Simulation summary

* Ba4Ge2N4Br2ICl (#1): PBEsol energy of formation -1.17 eV/atom
* CaSbNO2 (#140): r²SCAN energy of formation -1.57 eV/atom
* In2AlGa3Se6 (indium aluminum gallium selenide) (#2), P-1 atomic arrangement with 40% mixed pairs: r2SCAN+D3(BJ) (remark: doubtful: it includes the strain energy of another functional's geometry) energy of formation -0.66 eV/atom
* intermetallic LaIr2Al2 (#139): HSE06 energy of formation -0.98 eV/atom
* intermetallic VNi5 (#65): r²SCAN energy of formation -0.13 eV/atom
* AgBiS2 (P4mm): PBEsol energy of formation -0.18 eV/atom; vs lab value: AgBiS2 (phase not stated): formation enthalpy -118.6 kJ/mol (298 K, EMF)
* La2CCl2 (P-3m1): HSE06+D3(BJ) energy of formation -1.60 eV/atom
* NaBi2TaO6 (sodium bismuth tantalum oxide) (#146), R3 atomic arrangement with 29% mixed pairs: PBEsol energy of formation -1.94 eV/atom